compound; case; functional; Si-P bond length of the newly formed bond in the product [Å]; H-Si bond length of the newly formed bond in the product [Å]
clean Si(001)-(2×1); "reaction SiH2Cl2(g) → SiHCl2* + H* (dissociative adsorption; SiHCl2 goes to the P atom and H to the Si atom) at the two atoms of one dimer (bare Si and bare P), 2.36 nm² surface cell"; r2SCAN+rVV10; 2.27; 1.49